Relaxed structures from a DFT study of Hf on La's site next to Hf on La's site in La2O3 (P-3m1)

They can include metastable forms, forms that only their symmetry keeps from distorting, and reference structures, such as a clean host or a free molecule. Many lattices were held, and may come from another functional. Learned potentials proposed many of the starting structures, and made any amorphous part.

A supercell with the defect (2 Hf, 46 La and 72 O atoms, charge +1, net moment 1 μB), relaxed in HSE06:
120
Lattice="0 13.6321 0 11.8057 -6.816 0 0 -6.816 -12.254" pbc="T T T"
O 0.022 0.102 -12.243
O 3.925 0.126 -12.158
O 7.958 -6.91 -12.131
O 7.768 -0.051 -12.14
O 6.023 3.349 -12.127
La 9.92 -7.896 -10.769
La 7.847 -4.644 -10.759
La 11.752 -4.464 -10.761
La 5.857 -1.132 -10.76
La 6.056 -8.08 -10.667
La 3.915 -4.588 -10.681
La 0.024 -4.529 -10.716
La 9.664 -1.182 -10.747
La 1.994 -0.938 -10.722
La 7.833 2.187 -10.684
La 3.997 2.304 -10.72
La 1.969 5.764 -10.732
O 3.848 -2.288 -10.165
O 0.107 -2.245 -10.154
O 11.741 -2.163 -10.201
O 8.019 -9.162 -10.057
O 5.871 -5.819 -10.09
O 9.857 -5.653 -10.079
O 7.807 -2.371 -10.126
O 9.852 1.112 -10.116
O 1.951 1.295 -10.133
O 3.962 4.614 -10.138
O 5.888 1.118 -10.009
O 1.949 -5.616 -9.95
O 9.917 -7.914 -8.355
O 5.925 -1.197 -8.393
O 1.966 5.753 -8.357
O 11.769 -11.326 -8.262
O 7.83 -4.61 -8.314
O 11.798 -4.477 -8.326
O 9.696 -1.107 -8.328
O 1.989 -0.98 -8.316
O 3.921 2.292 -8.284
O 3.989 -4.615 -8.215
O 7.839 2.257 -8.165
O 5.984 5.547 -8.208
La 3.926 -2.273 -7.68
La 7.825 -2.346 -7.662
La 0.069 -2.227 -7.663
La 11.777 -2.182 -7.693
La 5.923 -5.781 -7.619
La 9.857 -5.647 -7.64
La 5.833 1.034 -7.575
La 9.838 1.135 -7.638
La 1.947 1.258 -7.6
La 3.851 4.563 -7.619
La 8.059 4.559 -7.636
La 1.944 7.988 -7.613
O 1.719 3.804 -6.29
O 1.962 -3.297 -6.191
O 4.204 -0.411 -6.232
O 8.004 -6.832 -6.127
O 11.803 -6.755 -6.127
O 9.808 -3.401 -6.138
O 11.748 0 -6.149
O 9.915 3.549 -6.139
O 5.95 -3.433 -6.027
O 7.752 -0.02 -5.983
O 3.958 6.668 -6.049
O 5.475 3.137 -5.796
O 2.445 1.425 -4.932
La 2.074 -1.002 -4.724
La 0.133 2.318 -4.717
La 9.866 -7.913 -4.605
La 7.905 -4.563 -4.582
La 3.976 -4.545 -4.585
La 5.893 -1.215 -4.605
La 9.806 -1.129 -4.59
La 11.789 2.356 -4.612
La 1.914 5.685 -4.633
La 7.746 2.213 -4.534
La 5.825 5.582 -4.521
Hf 4.136 2.378 -4.375
O 0.092 -2.182 -3.952
O 9.819 1.183 -3.981
O 3.769 4.35 -3.95
O 7.893 4.53 -3.98
O 1.964 7.991 -3.984
O 9.947 -5.614 -3.937
O 3.862 -2.286 -3.892
O 7.893 -2.303 -3.873
O 11.773 -2.294 -3.91
O 5.656 1.075 -3.933
O 5.914 7.893 -3.947
O 0.393 2.099 -2.351
O 3.575 2.062 -2.359
O 1.987 -0.684 -2.337
O 7.834 2.148 -2.164
O 3.959 9.131 -2.15
O 0.012 9.175 -2.193
O 7.929 -4.589 -2.136
O 9.878 -1.13 -2.148
O 1.995 5.676 -2.096
O 5.816 5.685 -2.129
O 9.839 5.707 -2.093
O 5.878 -1.139 -2.034
La 9.985 -5.614 -1.59
La 3.835 -2.19 -1.557
La 0.033 4.474 -1.562
La 7.817 4.467 -1.563
La 0.096 11.468 -1.598
La 7.899 -2.279 -1.493
La 5.753 1.187 -1.536
La 9.873 1.158 -1.532
La 3.921 4.373 -1.536
La 5.918 7.948 -1.502
La 1.975 7.978 -1.543
Hf 1.955 1.162 -1.298
O 10.081 -3.496 -0.186
O 0.397 0.284 -0.161
O 2.004 2.96 -0.163
O 1.954 10.488 -0.196
O 3.524 0.279 -0.129
O 5.748 3.261 -0.069
O 9.725 3.352 -0.011
